## Al3Ga3Sb2As4 (No. 156)
HSE06+D3(BJ) results
remark: doubtful: it includes the strain energy of another functional's geometry
ΔH_mix relative to Ga3SbAs2 (P3m1) and Al3SbAs2 (P3m1): 2.770 meV per atom